Relaxed structures from a DFT study of Nb on Al's site at the 1/2⟨110⟩ 60° dislocation in Al (Fm-3m)

They can include metastable forms and reference structures, such as a clean host or a free molecule. Learned potentials proposed many of the starting structures, and made any amorphous part.

The defect in the dipole's cell (Al629Nb), relaxed in PBEsol with the first 426 atoms held:
630
Lattice="43.3893 0 -0.7098 1.2841 27.7781 0.7352 0 0 8.5178" pbc="T T T"
Al 20.826 1.059 -0.305
Al 42.283 10.453 -0.291
Al 27.617 3.15 -0.191
Al 22.583 3.271 -0.233
Al 24.313 5.518 -0.17
Al 40.767 8.048 -0.192
Al 32.639 3.179 -0.118
Al 37.671 3.33 -0.068
Al 29.294 5.449 -0.14
Al 34.268 5.519 -0.109
Al 39.254 5.678 -0.104
Al 26.018 7.792 -0.125
Al 30.944 7.769 -0.119
Al 21.109 7.94 -0.125
Al 35.867 7.873 -0.133
Al 22.811 10.21 -0.08
Al 41.154 1.187 -0.003
Al 42.734 3.523 -0.03
Al 2.209 8.272 0.344
Al 3.698 10.674 0.251
Al 0.896 5.864 0.652
Al 2.873 1.386 0.794
Al 4.491 3.717 0.83
Al 44.328 24.488 0.819
Al 40.845 26.63 0.753
Al 42.745 22.14 0.854
Al 8.019 1.49 0.991
Al 42.991 15.171 1.014
Al 23.372 0.953 1.127
Al 18.273 1.177 1.109
Al 13.153 1.408 1.09
Al 9.747 3.768 1.118
Al 6.125 5.994 1.135
Al 41.42 12.756 1.096
Al 25.104 3.194 1.203
Al 20.053 3.373 1.179
Al 14.944 3.61 1.175
Al 21.814 5.596 1.242
Al 43.195 8.152 1.166
Al 39.868 10.345 1.187
Al 30.129 3.143 1.265
Al 35.153 3.246 1.332
Al 26.805 5.466 1.262
Al 31.78 5.468 1.298
Al 36.758 5.592 1.316
Al 16.768 5.804 1.251
Al 41.759 5.77 1.322
Al 11.492 6.012 1.274
Al 28.48 7.762 1.299
Al 33.406 7.808 1.298
Al 23.559 7.853 1.292
Al 18.676 8.045 1.302
Al 38.322 7.954 1.264
Al 13.914 8.303 1.338
Al 25.244 10.131 1.331
Al 38.609 1.086 1.392
Al 40.196 3.424 1.367
Al 9.278 8.399 1.398
Al 20.391 10.314 1.353
Al 15.6 10.571 1.396
Al 22.07 12.585 1.393
Al 17.28 12.84 1.433
Al 10.841 10.766 1.463
Al 12.485 13.056 1.479
Al 18.94 15.113 1.468
Al 14.131 15.335 1.505
Al 9.285 15.421 1.545
Al 15.8 17.611 1.541
Al 2.543 26.828 1.519
Al 4.59 8.361 1.597
Al 6.091 10.733 1.584
Al 7.673 13.087 1.55
Al 4.438 15.35 1.617
Al 1.169 17.57 1.647
Al 6.042 17.709 1.586
Al 10.927 17.733 1.557
Al 2.744 19.945 1.594
Al 17.502 19.881 1.586
Al 12.593 20.028 1.586
Al 7.667 20.05 1.58
Al 19.306 22.127 1.638
Al 4.342 22.299 1.57
Al 14.298 22.302 1.631
Al 9.317 22.37 1.6
Al 5.97 24.639 1.578
Al 7.621 26.969 1.622
Al 2.851 12.971 1.67
Al 21.102 24.333 1.704
Al 16.026 24.549 1.694
Al 10.992 24.67 1.651
Al 12.698 26.944 1.728
Al 1.298 10.569 1.763
Al 17.784 26.762 1.766
Al 1.9 3.621 2.147
Al 0.314 1.288 2.159
Al 3.465 5.945 2.217
Al 43.389 26.731 2.198
Al 5.437 1.463 2.298
Al 43.678 19.864 2.326
Al 7.12 3.751 2.441
Al 43.83 12.869 2.449
Al 20.826 1.059 2.534
Al 15.714 1.298 2.523
Al 10.59 1.477 2.476
Al 42.283 10.453 2.548
Al 27.617 3.15 2.649
Al 22.583 3.271 2.606
Al 17.508 3.488 2.596
Al 12.357 3.721 2.583
Al 40.767 8.048 2.648
Al 32.639 3.179 2.722
Al 29.294 5.449 2.7
Al 24.312 5.518 2.669
Al 34.268 5.519 2.73
Al 19.304 5.694 2.663
Al 39.254 5.678 2.736
Al 14.176 5.92 2.684
Al 8.78 6.023 2.666
Al 26.018 7.792 2.714
Al 30.943 7.769 2.72
Al 21.109 7.94 2.714
Al 35.867 7.873 2.706
Al 16.274 8.166 2.736
Al 41.154 1.187 2.837
Al 37.671 3.33 2.771
Al 42.734 3.523 2.809
Al 11.592 8.408 2.785
Al 22.811 10.21 2.76
Al 17.988 10.436 2.791
Al 13.221 10.698 2.846
Al 19.672 12.708 2.832
Al 6.946 8.365 2.88
Al 8.466 10.761 2.934
Al 14.886 12.964 2.875
Al 10.078 13.096 2.929
Al 16.541 15.235 2.907
Al 11.711 15.399 2.942
Al 18.22 17.507 2.947
Al 5.264 13.044 3.023
Al 6.861 15.402 2.995
Al 3.602 17.651 3.031
Al 8.484 17.739 2.988
Al 13.367 17.689 2.969
Al 19.935 19.776 2.998
Al 5.204 20.01 3.003
Al 15.051 19.967 3.008
Al 10.131 20.057 3.002
Al 1.852 22.226 2.984
Al 6.83 22.35 3.002
Al 11.806 22.353 3.037
Al 3.457 24.572 2.968
Al 8.481 24.676 3.034
Al 5.082 26.911 2.983
Al 3.698 10.674 3.091
Al 2.017 15.271 3.087
Al 16.796 22.224 3.058
Al 18.557 24.448 3.121
Al 13.506 24.626 3.097
Al 10.161 26.978 3.105
Al 2.209 8.272 3.184
Al 20.337 26.644 3.191
Al 15.237 26.868 3.173
Al 0.896 5.864 3.491
Al 2.873 1.386 3.633
Al 40.845 26.63 3.592
Al 4.491 3.717 3.669
Al 42.745 22.14 3.694
Al 44.328 24.488 3.658
Al 8.019 1.49 3.83
Al 18.273 1.177 3.948
Al 13.153 1.408 3.929
Al 41.42 12.756 3.935
Al 42.991 15.171 3.853
Al 23.372 0.953 3.966
Al 25.104 3.194 4.042
Al 20.053 3.373 4.018
Al 14.944 3.61 4.014
Al 9.747 3.768 3.958
Al 6.125 5.994 3.974
Al 43.195 8.152 4.005
Al 39.868 10.345 4.027
Al 30.129 3.143 4.105
Al 26.805 5.466 4.102
Al 31.78 5.468 4.137
Al 21.814 5.596 4.082
Al 16.768 5.804 4.09
Al 11.492 6.012 4.114
Al 28.48 7.762 4.138
Al 33.406 7.808 4.137
Al 23.559 7.853 4.131
Al 18.676 8.045 4.142
Al 38.322 7.954 4.104
Al 38.609 1.086 4.231
Al 35.153 3.246 4.171
Al 40.196 3.424 4.206
Al 36.758 5.592 4.155
Al 41.759 5.77 4.161
Al 13.914 8.303 4.177
Al 9.278 8.399 4.238
Al 25.244 10.131 4.17
Al 20.391 10.314 4.192
Al 15.6 10.571 4.235
Al 22.07 12.585 4.233
Al 10.841 10.766 4.302
Al 17.28 12.84 4.272
Al 12.485 13.056 4.318
Al 18.94 15.113 4.308
Al 14.131 15.335 4.344
Al 4.59 8.361 4.436
Al 6.091 10.733 4.423
Al 7.673 13.087 4.389
Al 9.285 15.421 4.384
Al 15.8 17.611 4.38
Al 6.042 17.709 4.425
Al 10.927 17.733 4.397
Al 2.744 19.945 4.433
Al 17.502 19.881 4.426
Al 12.593 20.028 4.425
Al 7.667 20.05 4.419
Al 4.342 22.299 4.409
Al 9.317 22.37 4.44
Al 5.97 24.639 4.417
Al 2.543 26.828 4.358
Al 2.851 12.971 4.509
Al 4.438 15.35 4.456
Al 1.169 17.57 4.487
Al 19.306 22.127 4.477
Al 14.298 22.302 4.47
Al 21.102 24.333 4.543
Al 16.026 24.549 4.533
Al 10.992 24.67 4.49
Al 7.621 26.969 4.461
Al 1.298 10.569 4.602
Al 17.784 26.762 4.605
Al 12.698 26.944 4.567
Al 0.314 1.288 4.998
Al 1.9 3.621 4.986
Al 43.389 26.731 5.037
Al 5.437 1.463 5.137
Al 3.465 5.945 5.056
Al 43.678 19.864 5.165
Al 10.59 1.477 5.316
Al 7.12 3.751 5.281
Al 43.83 12.869 5.289
Al 20.826 1.059 5.374
Al 15.714 1.298 5.362
Al 22.583 3.271 5.445
Al 17.508 3.488 5.436
Al 12.357 3.721 5.422
Al 42.283 10.453 5.387
Al 27.617 3.15 5.488
Al 29.294 5.449 5.539
Al 24.312 5.518 5.508
Al 19.304 5.694 5.502
Al 14.176 5.92 5.523
Al 8.78 6.023 5.506
Al 35.867 7.873 5.545
Al 40.767 8.048 5.487
Al 32.639 3.179 5.561
Al 37.671 3.33 5.61
Al 42.734 3.523 5.648
Al 34.268 5.519 5.57
Al 39.254 5.678 5.575
Al 26.018 7.792 5.553
Al 30.944 7.769 5.56
Al 21.109 7.94 5.553
Al 16.274 8.166 5.576
Al 11.592 8.408 5.624
Al 22.811 10.21 5.599
Al 17.988 10.436 5.63
Al 41.154 1.187 5.676
Al 6.946 8.365 5.72
Al 13.221 10.698 5.685
Al 19.672 12.708 5.671
Al 14.886 12.964 5.714
Al 16.541 15.235 5.746
Al 8.466 10.761 5.773
Al 10.078 13.096 5.768
Al 6.861 15.402 5.835
Al 11.711 15.399 5.781
Al 18.22 17.507 5.787
Al 8.484 17.739 5.827
Al 13.367 17.689 5.809
Al 19.935 19.776 5.837
Al 5.204 20.01 5.842
Al 15.051 19.967 5.847
Al 10.131 20.057 5.841
Al 1.852 22.226 5.823
Al 6.83 22.35 5.841
Al 3.457 24.572 5.807
Al 5.082 26.911 5.823
Al 3.698 10.674 5.93
Al 5.264 13.044 5.863
Al 2.017 15.271 5.926
Al 3.602 17.651 5.871
Al 16.796 22.224 5.897
Al 11.806 22.353 5.877
Al 13.506 24.626 5.936
Al 8.481 24.676 5.873
Al 10.161 26.978 5.945
Al 2.209 8.272 6.023
Al 18.557 24.448 5.96
Al 20.337 26.644 6.031
Al 15.237 26.868 6.012
Al 0.896 5.864 6.33
Al 40.845 26.63 6.432
Al 2.873 1.386 6.472
Al 4.491 3.717 6.508
Al 42.745 22.14 6.533
Al 44.328 24.488 6.497
Al 8.019 1.49 6.669
Al 42.991 15.171 6.692
Al 23.372 0.953 6.806
Al 18.273 1.177 6.787
Al 13.153 1.408 6.769
Al 9.747 3.768 6.797
Al 6.125 5.994 6.814
Al 43.195 8.152 6.845
Al 41.42 12.756 6.775
Al 30.129 3.143 6.944
Al 25.104 3.194 6.882
Al 20.053 3.373 6.858
Al 14.944 3.61 6.853
Al 26.805 5.466 6.941
Al 21.814 5.596 6.921
Al 16.768 5.804 6.929
Al 38.322 7.954 6.943
Al 39.868 10.345 6.866
Al 35.153 3.246 7.01
Al 40.196 3.424 7.046
Al 31.78 5.468 6.976
Al 36.758 5.592 6.995
Al 41.759 5.77 7
Al 11.493 6.012 6.953
Al 28.48 7.762 6.977
Al 33.406 7.808 6.976
Al 23.559 7.853 6.971
Al 18.676 8.045 6.981
Al 13.914 8.303 7.016
Al 25.244 10.131 7.01
Al 20.391 10.314 7.032
Al 38.609 1.086 7.071
Al 9.278 8.399 7.077
Al 15.6 10.571 7.074
Al 10.841 10.766 7.142
Al 22.07 12.585 7.072
Al 17.28 12.84 7.112
Al 18.94 15.113 7.147
Al 7.673 13.087 7.228
Al 12.485 13.056 7.157
Al 14.131 15.335 7.183
Al 9.285 15.421 7.223
Al 15.8 17.611 7.219
Al 10.927 17.733 7.236
Al 4.342 22.299 7.248
Al 2.543 26.828 7.197
Al 4.59 8.361 7.275
Al 6.091 10.733 7.262
Al 2.851 12.971 7.348
Al 4.438 15.35 7.295
Al 1.169 17.57 7.326
Al 6.042 17.709 7.265
Al 2.744 19.945 7.273
Al 17.502 19.881 7.265
Al 12.593 20.028 7.264
Al 7.667 20.05 7.258
Al 19.306 22.127 7.316
Al 14.298 22.302 7.31
Al 9.317 22.37 7.279
Al 5.97 24.639 7.256
Al 10.992 24.67 7.33
Al 7.621 26.969 7.301
Al 1.298 10.569 7.442
Al 21.102 24.333 7.382
Al 16.026 24.549 7.372
Al 17.784 26.762 7.445
Al 12.698 26.944 7.406
Al 0.314 1.288 7.838
Al 1.9 3.621 7.826
Al 3.465 5.945 7.895
Al 43.389 26.731 7.876
Al 5.437 1.463 7.977
Al 43.678 19.864 8.005
Al 7.12 3.751 8.12
Al 43.83 12.869 8.128
Al 15.714 1.298 8.202
Al 10.59 1.477 8.155
Al 17.508 3.488 8.275
Al 12.357 3.721 8.262
Al 19.304 5.694 8.341
Al 8.78 6.023 8.345
Al 14.176 5.92 8.362
Al 16.274 8.166 8.415
Al 11.592 8.408 8.464
Al 17.988 10.436 8.47
Al 13.221 10.698 8.524
Al 19.672 12.708 8.511
Al 6.946 8.365 8.559
Al 8.466 10.761 8.613
Al 14.886 12.964 8.553
Al 10.078 13.096 8.607
Al 16.541 15.235 8.586
Al 11.711 15.399 8.621
Al 18.22 17.507 8.626
Al 13.367 17.689 8.648
Al 3.457 24.572 8.647
Al 5.264 13.044 8.702
Al 6.861 15.402 8.674
Al 3.602 17.651 8.71
Al 8.484 17.739 8.667
Al 19.935 19.776 8.677
Al 5.204 20.01 8.681
Al 15.051 19.967 8.687
Al 10.131 20.057 8.68
Al 1.852 22.226 8.663
Al 16.796 22.224 8.737
Al 6.83 22.35 8.681
Al 11.806 22.353 8.716
Al 8.481 24.676 8.713
Al 5.082 26.911 8.662
Al 2.017 15.271 8.766
Al 18.557 24.448 8.8
Al 13.506 24.626 8.776
Al 10.161 26.978 8.784
Al 20.337 26.644 8.87
Al 15.237 26.868 8.852
Al 25.911 0.879 -0.276
Al 39.009 12.641 -0.255
Al 30.987 0.85 -0.18
Al 37.441 10.248 -0.181
Al 36.062 0.987 -0.064
Al 27.689 10.091 -0.094
Al 32.569 10.113 -0.121
Al 29.337 12.403 -0.075
Al 34.167 12.479 -0.142
Al 30.945 14.783 -0.069
Al 24.482 12.488 -0.039
Al 26.127 14.766 -0.009
Al 27.781 17.053 0.022
Al 29.339 19.406 0.092
Al 24.709 19.525 0.135
Al 27.143 21.789 0.182
Al 32.44 21.801 0.226
Al 28.865 24.055 0.315
Al 23.666 24.212 0.281
Al 30.581 26.334 0.44
Al 25.456 26.41 0.362
Al 34.082 24.091 0.533
Al 35.725 26.425 0.645
Al 37.689 21.942 0.792
Al 39.249 24.289 0.771
Al 41.241 19.768 0.949
Al 39.725 17.358 1.061
Al 28.446 0.848 1.181
Al 36.587 12.548 1.229
Al 38.178 14.937 1.158
Al 36.417 19.523 1.155
Al 33.524 0.903 1.305
Al 30.129 10.08 1.318
Al 35.006 10.173 1.275
Al 31.753 12.424 1.314
Al 33.347 14.791 1.297
Al 34.905 17.15 1.25
Al 26.903 12.418 1.364
Al 28.531 14.711 1.389
Al 23.725 14.859 1.432
Al 30.135 17.035 1.419
Al 31.677 19.443 1.425
Al 25.393 17.129 1.466
Al 20.625 17.385 1.512
Al 27.035 19.415 1.536
Al 22.338 19.655 1.568
Al 29.723 21.809 1.648
Al 24.415 21.905 1.617
Al 26.243 24.102 1.709
Al 31.451 24.056 1.797
Al 28.01 26.352 1.804
Al 22.893 26.524 1.775
Al 35.061 21.855 1.925
Al 33.155 26.355 1.955
Al 36.684 24.178 2.125
Al 38.286 26.521 2.133
Al 41.798 24.395 2.22
Al 40.238 22.047 2.26
Al 42.139 17.471 2.409
Al 38.819 19.657 2.445
Al 40.583 15.058 2.502
Al 25.912 0.876 2.566
Al 39.008 12.642 2.583
Al 37.312 17.236 2.558
Al 30.989 0.852 2.66
Al 27.687 10.088 2.747
Al 32.569 10.118 2.723
Al 37.442 10.247 2.658
Al 34.169 12.482 2.699
Al 35.756 14.855 2.653
Al 36.063 0.987 2.776
Al 29.331 12.398 2.767
Al 24.481 12.486 2.8
Al 30.943 14.723 2.778
Al 26.124 14.763 2.835
Al 32.501 17.123 2.775
Al 34.012 19.475 2.785
Al 21.333 14.98 2.871
Al 27.761 17.038 2.86
Al 23.012 17.249 2.912
Al 29.377 19.395 2.911
Al 24.699 19.521 2.971
Al 27.053 21.81 3.021
Al 32.41 21.802 3.052
Al 21.84 22.015 3.05
Al 23.66 24.215 3.123
Al 28.834 24.067 3.153
Al 25.452 26.411 3.205
Al 30.579 26.339 3.277
Al 34.072 24.091 3.365
Al 35.721 26.417 3.482
Al 37.698 21.944 3.627
Al 39.257 24.291 3.61
Al 41.24 19.766 3.788
Al 39.724 17.359 3.894
Al 28.446 0.847 4.021
Al 38.172 14.939 3.996
Al 36.416 19.53 3.983
Al 33.524 0.902 4.144
Al 35.005 10.17 4.116
Al 36.59 12.545 4.064
Al 33.35 14.788 4.143
Al 34.888 17.165 4.109
Al 30.129 10.079 4.158
Al 26.903 12.42 4.208
Al 31.753 12.419 4.164
Al 28.532 14.713 4.231
Al 30.138 17.043 4.228
Al 23.725 14.857 4.274
Al 25.394 17.129 4.309
Al 31.659 19.504 4.334
Al 20.624 17.385 4.352
Al 27.038 19.414 4.356
Al 22.338 19.655 4.408
Al 29.756 21.803 4.43
Al 24.414 21.905 4.463
Al 26.252 24.091 4.556
Al 31.452 24.055 4.636
Al 22.895 26.524 4.614
Al 28.01 26.346 4.654
Al 35.087 21.872 4.763
Al 33.155 26.341 4.798
Al 36.685 24.176 4.966
Al 38.29 26.523 4.97
Al 40.237 22.047 5.097
Al 41.8 24.393 5.061
Al 42.135 17.472 5.246
Al 40.584 15.056 5.341
Al 38.817 19.657 5.281
Al 25.91 0.878 5.405
Al 39.009 12.641 5.422
Al 37.328 17.231 5.389
Al 30.987 0.842 5.5
Al 37.441 10.246 5.497
Al 34.169 12.474 5.543
Al 35.769 14.84 5.488
Al 36.063 0.985 5.615
Al 27.69 10.091 5.585
Al 32.569 10.111 5.564
Al 29.336 12.402 5.609
Al 24.482 12.487 5.639
Al 30.947 14.78 5.621
Al 32.508 17.181 5.634
Al 34.029 19.506 5.638
Al 26.126 14.767 5.677
Al 21.331 14.982 5.71
Al 27.784 17.051 5.695
Al 29.334 19.419 5.748
Al 23.016 17.254 5.752
Al 24.711 19.524 5.806
Al 27.154 21.787 5.862
Al 32.459 21.836 5.888
Al 21.84 22.018 5.892
Al 28.88 24.036 5.999
Al 23.668 24.211 5.965
Al 25.459 26.406 6.046
Al 30.579 26.328 6.112
Al 34.089 24.08 6.224
Al 35.731 26.423 6.317
Al 39.254 24.293 6.449
Al 37.72 21.948 6.461
Al 41.239 19.769 6.626
Al 39.725 17.356 6.735
Al 38.184 14.934 6.834
Al 36.431 19.517 6.826
Al 28.448 0.841 6.859
Al 36.592 12.545 6.906
Al 34.948 17.128 6.918
Al 33.527 0.906 6.983
Al 30.132 10.081 6.995
Al 35.008 10.167 6.955
Al 26.906 12.426 7.045
Al 31.753 12.451 6.998
Al 33.35 14.823 6.982
Al 28.54 14.726 7.069
Al 23.724 14.859 7.112
Al 25.4 17.123 7.146
Al 30.155 17.129 7.085
Nb 31.666 19.537 7.149
Al 20.626 17.385 7.191
Al 27.015 19.401 7.209
Al 22.345 19.656 7.248
Al 29.873 21.779 7.302
Al 24.433 21.901 7.3
Al 26.275 24.08 7.391
Al 31.482 24.098 7.485
Al 28.017 26.345 7.487
Al 22.896 26.523 7.455
Al 35.162 21.887 7.635
Al 33.172 26.352 7.636
Al 36.698 24.195 7.805
Al 38.296 26.528 7.811
Al 40.229 22.046 7.94
Al 41.798 24.392 7.899
Al 42.134 17.472 8.085
Al 38.813 19.657 8.126
Al 40.585 15.056 8.182
Al 37.337 17.223 8.237
Al 35.773 14.841 8.33
Al 32.522 17.158 8.432
Al 34.065 19.466 8.42
Al 21.331 14.982 8.549
Al 23.017 17.252 8.59
Al 21.84 22.018 8.728
